Calculated properties

[Au(SO3)2]3- in aqueous media, linear, singlet, ligand bound by 2 S; ligand, in any protonation state: sulfite by ωB97M-V/SMD//B3LYP-D4 with 12 explicit outer waters => total outer-water charge (IAO) -0.74 e
Al(N(CH3)2)2(acac)/Al3Sc(111) (Al/Sc-terminated), acac: acetylacetonate by rev-vdW-DF2 (remark: this method missed its lab check) => adsorption energy, with more negative values meaning stronger binding -2.03 eV, formation energy with Al(s), CH4(g), H2O(g), NH3(g) and H2(g) as reference species 4.77 eV
PZT 50/50 [R3m, rhombohedral], W_Zr defect by hybrid DFT (HSE06) => no-phonon line energy for hole trapping by the defect in charge state +1 3.00 eV, dFC (hole capture, initial charge state +1) 1.05 eV, ⟨ħω⟩ (h⁺ capture, initial q = +1) 75 meV, classical hole capture barrier (q = +1) 0.91 eV, PL peak position for radiative hole capture by the +1 charge state 1.95 eV, emission linewidth at room temperature for hole capture by the +1 charge state 0.70 eV
gaseous SnFBr3, name: tribromofluorotin by ωB97M-V//ωB97X-D3(BJ) => weight of Br-centered 4p orbitals in the relaxed anion's excess-electron orbital 53 %, weight of Sn-centered 5s orbitals in the relaxed anion's excess-electron orbital 34 %, weight of Sn-centered 5p orbitals in the relaxed anion's excess-electron orbital 7 %, √⟨r²⟩ of the excess-electron orbital at the anion's equilibrium structure 2.5 Å
B4 AlN with 2.08% P occupancy of the anion site, no applied stress or strain, Al48PN47 cell, mono-domain by DFT-LDA (remark: not checked against measurements) => C11 385 GPa, C12 141 GPa, C13 110 GPa, C33 361 GPa, C44 112 GPa
Al + Bi system (two neutral atoms in free space), for the lowest state found, signed by the polarity of the bismuth end by scalar-relativistic r2SCAN => dipole moment at a separation of 2 Å -1.93 D, dipole moment at a separation of 2.2 Å -0.77 D, dipole moment at a separation of 2.4 Å -1.06 D
N on O's site in amorphous In-Ga-Zn oxide (In:Ga:Zn = 4:1:1), at an O site originally bonded to Ga at 1.98 Å, In at 2.11 Å, In at 2.23 Å, In at 2.43 Å by HSE06 (relaxed in HSE06) (remark: a learned potential made the glass; not checked against measurements, and a related check on crystals missed; one site in one model) => reaction energy for filling the oxygen vacancy with ½N2 (charge state +2 → -1, Fermi level at the CBM, negative if favorable) 1.36 eV
β-Si3N4(0001) with 6.0 NH2 and 6.0 NH per nm², etch step (*N)2(*NH)SiH + HF(g) → (*N)2SiHF···*NH2 (HF adding across the Si-N back bond (to *NH)), 1.50 nm² cell by HSE06-D3(BJ)//r2SCAN+rVV10 => calculated E_gap (thin slab, incl. surface states, before reaction) 4.23 eV, position of the slab's highest filled level prior to reaction, with the vacuum level set to zero -4.96 eV, E_LUMO − E_vac of the slab before reaction -0.73 eV, calculated E_gap (thin slab, incl. surface states, TS) 4.65 eV, calculated thin-slab band gap including surface states with the products adsorbed 4.39 eV